| Compound | System | Theory | Remark | Result |
|---|---|---|---|---|
| antiparallel bilayer of PtSe2 on ZrS2 midway between AbC AcB and AbC BaC stacking | sites lettered from the bottom, anions in capitals, strained to a common lattice | rev-vdW-DF2 | not checked against measurements; sensitive to the choice of valence shells | total energy relative to the AbC AcB stacking 21.75 meV per unit cell; interlayer separation measured between the facing planes of atoms 3.098 Å |
| a-Al2O3 with 7.2 F atoms/nm² | etch step HBr(g) → Br (on 1 Al) + H (on 1 O) (HBr splitting its H-Br bond, starting over Al and O), 1.11 nm² cell | r²SCAN+rVV10 | not checked against measurements; a lower path may exist; a surface atom is also pulled from its site; one patch of a glass that a learned potential made; the surface is metastable, as it has a lower form | E(TS) − E(adsorbed reactants) 0.38 eV; TS energy relative to isolated reactants -0.26 eV |
| α-cristobalite SiO2(101) surface with 4.9 single silanol groups per nm² | N atom (in Cl2H2NSi; bonded to 2 H and Si; accepting an H bond from O, donating an H bond to O) of the adsorbed product of the step O-SiCl3* + NH3 → O-SiCl2(NH2)* + HCl (earlier: SiCl4 binds at O-H and loses Cl as HCl), coverage 0.61 per nm² | PBEsol ΔSCF on r²SCAN+rVV10 geometries | not checked against measurements; the product may have lower forms | N 1s BE shift from N with 3 bonded H neighbors in NH3 vapor -0.49 eV |
| Si(100)-(2×1), with one Cl on each dimer atom | one impact of a neutral 25 eV H atom, incident along the normal, on a line that passes 1.91 Å from Si 1.2 Å below the top and 0.14 Å from Si 2.5 Å below the top, slab at 0 K | r²SCAN molecular dynamics | not checked against measurements; the pseudopotentials make the closest collision's repulsion too low; one trajectory, not a mean | number of substrate bonds left broken 0.00 |
| β-Ga2O3 (C2/m) with Si on 2.5% of the Ga sites (9.5×10²⁰ cm⁻³) | periodic array of neutral dopants, site beside 4 O, at the undoped r2SCAN lattice, no spin-orbit coupling | HSE06 on r²SCAN geometries | not checked against measurements | band velocity renormalization v/v_undoped at the Fermi surface (corrected for Brillouin-zone folding) 1.02; Bloch character of the unfolded band at the Fermi energy 99 %; Si contribution to the band at the Fermi level 0.5 %; band weight on replaced host atom (undoped, at FS) 1.2 % |
| SiBrI3 adsorbed on Si-terminated hexagonal MoSi2(10-11) | - | detailed balance with unit sticking on rev-vdW-DF2 | this method missed its lab check on binding energies | log10(k_des/s⁻¹) at 200 °C 10.5; log10(k_des/s⁻¹) at 300 °C 11.6; log10(k_des/s⁻¹) at 400 °C 12.4 |
| aqueous conversion of [Ru(C2H3O2)2(H2O)4]⁺ (octahedral, doublet, ligand bound by 2 carboxyl O) to [Ru(C2H3O2)(C2H4O2)(OH)(H2O)3]⁺ (octahedral, doublet, ligand bound by 2 carboxyl O, protonated at carboxyl O) | balanced by liquid water; ligand, in any protonation state: acetate | r²SCAN-D4/SMD//B3LYP-D4 with no outer waters | not checked against measurements | ΔG° at 25 °C -2.0 kJ/mol |
| monolayer MoS2 with 8.6 Cl per nm² adsorbed | 1.40 nm² cell | r²SCAN+rVV10 | a rebuilt layer, which a real surface needn't reach | ⟨q_Bader⟩ before modification, lifted surface Mo bonded to 5 added Cl 1.33 e; mean Bader charge after the modification, lifted surface Mo bonded to 5 Cl of the added atoms 2.09 e; average length of the intact Mo–S back bonds before surface modification (lifted surface Mo bonded to 5 added Cl) 2.403 Å; final mean length of the Mo–S back bonds that survive modification, for surface Mo lifted and bonded to 5 added Cl 2.484 Å |
| otherwise H-saturated Si(001)(2×1) containing SB steps without rebonding | reaction Br* + H* → HBr(g) (recombinative desorption) at two neighbouring atoms of a step's edge (Ge-Br and Ge-H), 4.73 nm² cell | rev-vdW-DF2//r²SCAN+rVV10 | not checked against measurements; a state with two lone dangling bonds may have a lower, spin-polarized form | ΔE(ads. products), pre-desorption reaction energy 2.08 eV |
| tetragonal P42/nmc ZrO2 with Sr and W substituting 3.12% and 3.12% of the cations, respectively | stress-free, one quasi-random Zr30SrWO64 cell | DFT (LDA) | not checked against measurements | calculated band gap (counting any defect levels) 2.85 eV |
| gaseous SbCl2(OMe) | name: dichloro(methoxo)antimony | r²SCAN-D4//ωB97X-D3(BJ) | not checked against measurements | VIE 10.14 eV; adiabatic ionisation energy 9.62 eV; EA_ad 1.52 eV; VDE (anion) 3.14 eV |
| an O vacancy near the interface of amorphous SiO2 on amorphous InGaZnO4 | 1.6 Å into the amorphous SiO2 from interface 1 | DFT-HSE06 | one site in one model; a metastable level; a nearby site is lower; a lower state of another sort isn't counted; this method missed its lab check | Et − Ev (+1/0), a-InGaZnO4 1.32 eV |
| nitrogen-doped polar orthorhombic HfO2 (space group Pca2_1), N on 3.12% of anion sites, compensating V_O on 1.56% of O sites | (001) film at +2% biaxial strain, Hf32O61N2 cell | r²SCAN+rVV10 | not checked against measurements | εr^S (static, mean) 22.9; static dielectric constant perpendicular to the film plane at constant strain 23.3; one third of the trace of the optical dielectric tensor 4.79; ε11^S (static, a = long axis) 20.3; b-axis static k value at fixed strain 25.2; static dielectric tensor component ε33 at fixed strain, with 3 along the polar axis c 23.3 |
| Cu2O(100) with 5.6 bridging OH/nm² (model of native copper oxide) | reaction O-H* + MoO2Br2 → O-MoOBr2(OH)*, 1.43 nm² cell, gas at 10 Pa | transition-state theory on rev-vdW-DF2//r²SCAN+rVV10 | this method missed its lab check on sticking probabilities; an electron probably moves on adsorption; its electronic state is in doubt; with estimated vibrations | log k (base 10, k in s⁻¹) for the surface reaction from the adsorbed state at 250 °C 3.4 |
| interstitial Ba in amorphous SiO2 | charge +2, mean over cells | DFT-r2SCAN | a learned potential made the glass | QTAIM charge of Ba at the start of migration 1.74 e; N↑ − N↓ in the initial state of migration 0 Bohr magnetons; dNN(Ba) in the initial state of migration 2.73 Å; strain energy of the glass in the initial state of migration 1.04 eV |
| dissociation of an isolated MnCl(CO)4 molecule into Mn(CO)4 and Cl⁻ upon capture of a free electron | - | ωB97M-V//ωB97X-D3(BJ) | not checked against measurements; a ground state's spin is unsure | thermodynamic threshold (T = 0 K) 0.45 eV |